r2SCAN and r2SCAN+rVV10 run on Y2Ag2Te3S (Cm) finished: max. EO coefficient rij = 6.22 pm/V, (n³r)_max = 169 pm/V, largest n³r divided by the dielectric constant along the field = 9.49 pm/V
PBEsol run on InNiGd (P6̄2m) finished: current-weighted MFP at 300 K = 4.0 nm, conductivity spin polarization (σ_maj − σ_min)/(σ_maj + σ_min) = -4 %
HSE06+SOC run on Mg2InPN4 (Pmn21), electrons finished: thermopower at 600 K for a doping level of 1e+18 cm⁻³ = -434 uV/K, thermopower at 600 K for a doping level of 1e+19 cm⁻³ = -241 uV/K, thermopower at 600 K for a doping level of 1e+20 cm⁻³ = -87 uV/K
r2SCAN run on KCuHfS3 (Cmcm) (remark: without LO-TO splitting) finished: maximum zone-center phonon frequency (no LO-TO splitting) = 344 cm^-1
r2SCAN+rVV10 run on YPSe3S (P-1) finished: enthalpy of formation = -1.05 eV per atom
r2SCAN+SOC run on Cr₂ScRbO₈ (C2/m), holes finished: thermopower at 900 K for a doping level of 1e+18 cm⁻³ = 801 uV/K, thermopower at 900 K for a doping level of 1e+19 cm⁻³ = 602 uV/K, thermopower at 900 K for a doping level of 1e+20 cm⁻³ = 404 uV/K, thermopower at 900 K for a doping level of 1e+21 cm⁻³ = 209 uV/K
r2SCAN run on Nb₃P (I4̄) finished: nearest-neighbour bond length d(Nb–P) = 2.55 Å
HSE06+SOC run on KCN (Pmmn), holes finished: (S²σ/τ)_max at T = 300 K = 7.6 ×10¹⁰ W/(m K² s), (S²σ/τ)_max at T = 600 K = 18 ×10¹⁰ W/(m K² s), (S²σ/τ)_max at T = 900 K = 22 ×10¹⁰ W/(m K² s)